| compound | system | functional | remark | result |
|---|---|---|---|---|
| O(Al)2 dangling-bond defect near the a-Al2O3/ML-MoS2 interface | a-Al2O3 side of interface 2, d = 2.1 Å | HSE06+D3(BJ) | one site in one model; shallow levels aren't counted | stable charge with the Fermi level at the VBM of monolayer MoS2 0.00 e; stable charge with the Fermi level at the CBM of monolayer MoS2 -1 e |
| amorphous In-Ga-Zn oxide (In:Ga:Zn = 1:3:2) | O atom (bonded to 2 Ga and 2 Zn; 3.30 Å from the defect) at an O vacancy holding two H (charge 0; as two H on metals; the missing O was bonded to 2 In and 1 Ga; nearest metals In at 1.8 Å, Ga at 1.8 Å, In at 2.3 Å, Ga at 3.1 Å and Ga at 3.2 Å) | r²SCAN | such values missed their lab check; a learned potential made the glass | quadrupole coupling C_Q of ¹⁷O -2.21 MHz; field-gradient asymmetry η 0.50 |
| bond scission of adsorbed SiH2Cl2 that gives SiHCl2* and H* on molybdenum (321) | - | RPBE//rev-vdW-DF2 | not checked against measurements | reaction energy (each species adsorbed separately) -2.62 eV |
| gaseous Mo(Me-amd) | name: (N,N'-dimethylacetamidinato)molybdenum | CCSD(T)//ωB97X-D3(BJ) | not checked against measurements | vertical ionization energy 5.75 eV; adiabatic ionization energy 5.27 eV; vertical electron affinity 0.31 eV |
| pair of neutral C and Sn atoms in vacuum | unrestricted formalism, lowest electronic state obtained | scalar-relativistic r2SCAN | - | net number of unpaired spins (1.6 Å apart) 2; net number of unpaired spins (1.8 Å apart) 2 |
| Ru (0001), bare | reaction C5HF6O2* + H2 → Hhfac + H* at a full inhibitor layer of hexafluoroacetylacetone (enol) (bound by Hhfac → C5HO2F6* + ½ H2; 2.5 per nm²), supercell area 1.57 nm², p_gas = 10 Pa | transition-state theory on rev-vdW-DF2//r2SCAN+rVV10 | r2SCAN+rVV10 missed its lab check on layers' densities and losses; the adsorbed molecule has a nearly broken bond; the loss may only thin the layer; with estimated vibrations | log10 of the net rate per site in s⁻¹, ignoring competing reactions (150 °C) -4.0; log10 of the net rate per site in s⁻¹, ignoring competing reactions (250 °C) -1.3; log10 of the net rate per site in s⁻¹, ignoring competing reactions (350 °C) 0.2; log10 of the net rate per site in s⁻¹, ignoring competing reactions (450 °C) 0.7 |
| CH3C(CH2)OH adsorbate on Ir(111) | - | optB88-vdW//rev-vdW-DF2 | the same calculation in rev-vdW-DF2 missed its lab check | adsorption energy (negative if bound) -1.53 eV; formation energy (against CH4(g), H2O(g) and H2(g)) 1.78 eV |
| pair of neutral Fe and Ni atoms in vacuum | lowest electronic state identified | scalar-relativistic r2SCAN | - | highest occupied orbital energy (0.25 Å apart) -6.55 eV; highest occupied orbital energy (0.3 Å apart) -4.15 eV; highest occupied orbital energy (0.35 Å apart) -3.00 eV; highest occupied orbital energy (0.4 Å apart) -5.24 eV; highest occupied orbital energy (0.45 Å apart) -5.22 eV; highest occupied orbital energy (0.5 Å apart) -4.94 eV |
| gas-phase dissociation Zn(OiPr) → Zn + OiPr | - | CCSD(T)//ωB97X-D3(BJ) | not checked against measurements | bond dissociation energy at 0 K 1.44 eV |
| loss of one H atom from adsorbed H2O to the surface, forming OH* and H*, on Al-terminated Al3Ta(110) | - | RPBE//rev-vdW-DF2 | not checked against measurements | reaction energy (each species adsorbed separately) -0.72 eV |
| a free-standing (112) film of 8 cation layers cut from tetragonal (P42/nmc) HfO2 | indexed on a 3.6 × 3.6 × 5.2 Å cell, with 4 H2O taken up on each face per 36 Å² cell | one-shot HSE06 on r2SCAN+rVV10 orbitals and geometries | not checked against measurements; it may have no barrier to the lower form; some molecules are loosely bound and turn easily; sensitive to the arrangement of H; only metastable; the k-mesh can miss a band edge | ionisation energy (mean of both faces) 7.12 eV; electron affinity (mean of both faces) 0.59 eV; calculated band gap (counting any surface states) 6.53 eV |
| free-OH-terminated a-SiO2 with 5.5 HF/nm² adsorbed (rearranged structure) | reaction HF(g) → HF(surface, split or whole), A = 1.45 nm² per surface cell | RPBE//r2SCAN+rVV10 | not checked against measurements; a rebuilt layer, which a real surface needn't reach; its edge-sharing tetrahedra may be unusually reactive; one patch of a glass that a learned potential made | mean reaction energy (from zero up to this coverage) -0.96 eV; mean reaction energy (from 4.1 per nm² up to this coverage) -0.43 eV |